Simulation summary

PBEsol run on Ge segregated at the Σ9 (221)[11̄0] symmetric tilt grain boundary in bcc Mo, solute concentration at the boundary of 1 atom/0.89 nm² (remark: the same calculation in r2SCAN missed its lab check) finished: segregation energy at the most stable site, relative to a substitutional site in bulk Mo (negative = favorable segregation) = -1.08 eV
r2SCAN run on Mg at the Mo(110)/TiN(111) coincidence interface with N-terminated TiN, 0.98 nm² of interface per solute atom, surface cell ratio 14:13, relative rotation 0.8°, residual TiN strain 0.2% / -2.7% (remark: not checked against measurements; an idealized interface, with no sites tried inside the TiN) finished: segregation energy at the most stable site, relative to a substitutional site in bulk Mo (negative = favorable segregation) = -1.18 eV